{"compound": "cubic boron monoarsenide", "system": "H substitutional on As (H_As), charge state -1, 1 unpaired electron, off-center H", "method": "HSE06", "distance from H to B (the 4th nearest B among the neighbors of H and of its starting site) [Å]": 2.67, "stretching force constant between H and B (the 4th nearest B among the neighbors of H and of its starting site) [eV/Å²]": 0.6, "distance from H to As (the 2nd to 3rd nearest As among the neighbors of H and of its starting site) [Å]": 2.68, "stretching force constant between H and As (the 2nd to 3rd nearest As among the neighbors of H and of its starting site) [eV/Å²]": 1.0}